DFT results

Calculations on Na3ZnCl5 in I4/mcm with PET-OMat-S (machine-learned potential) yield an atomic volume of 24.3 Å3/atom.
Calculations on NiZnInBi in P3m1 with DFT (PBEsol) yield an a-axis length of 4.276 Å, a c-axis lattice parameter of 5.015 Å, a mass per unit volume of 9.365 g/cm^3, an average nearest-neighbor distance of 2.562 Å, a distance from bismuth to the closest atom in its first coordination shell of 2.697 Å and a maximum first-shell bond length around bismuth of 3.256 Å.
Calculations on Ca2FeSnO6 in P4/mmm with DFT (PBEsol) yield a formation energy per atom of -2.09 eV/atom.
Calculations on CsYCdSe3 in Cmcm (ε_biax = +2% in the (010) plane, all other strains zero) with DFT (PBE) yield an average nearest-neighbor distance of 2.882 Å, a distance from cadmium to the closest atom in its first coordination shell of 2.636 Å and a maximum first-shell bond length around cadmium of 2.713 Å.
Calculations on ZrS2 in P-3m1 with PET-MAD-S 1.6+D3(BJ) (machine-learned potential) yield a lowest optical phonon frequency at Γ (imaginary shown as negative) of 174.2 1/cm.
Calculations on BaSrHfZrO6 in Pmmm (under uniaxial strain of +1% in the [001] direction) with DFT (PBEsol) yield an atomic volume of 14.3 Å3/atom.
With DFT (r2SCAN), we obtain for BeCoCrO4 in Pnma a magnetic moment per atom of 0.43 μ_B/atom.
Calculations on Zr2TiMoSi8 in P2 (under uniaxial strain of -1% in the [100] direction) with PET-OMat-S (machine-learned potential) yield an atomic volume of 15.1 Å3/atom.
Calculations on PdPtNi6Si8 in Pm with DFT (PBEsol) yield a mean density of states in a window of roughly ±0.4 eV centred on EF of 0.274 states/eV per atom.
With DFT (r2SCAN), we obtain for RuMoN2 in R-3m an atomic volume of 9.9 Å3/atom.
With PET-OMat-S (machine-learned potential), we obtain for TiMn2 in P63/mmc (+2% biaxial strain in the (0001) plane, other dimensions held) an E(ε) − E(0) of 11.64 meV per atom and an avg. in-plane stress (+ = tension) of 7.042 GPa.
Calculations on BaSrHf2O6 in Pmm2 with DFT (PBE) (remark: doubtful) yield a directional harmonic mean hole mass ⟨1/mh*⟩⁻¹ of 1.268 m_0.
With PBE+D3(BJ), we obtain for ordered ReS1.5Se0.5 in P3m1 a formation energy per atom of -0.33 eV/atom.
Calculations on TaNb5N6 in Cm with SCAN yield a mean density of states in a window of roughly ±0.4 eV centred on EF of 0.180 states/eV per atom.
Calculations on magnesium germanium nitride (MgGeN2) in R-3m (biaxially strained by -2% in the (0001) plane) with MACE-MPA-0+D3(BJ) (machine-learned potential) (remark: without LO-TO splitting) yield a highest Γ-point phonon frequency of 677 1/cm.
With DFT (PBE), we obtain for Hf2SiGeO8 in Pmmm an average electron effective mass of 0.34 m_0.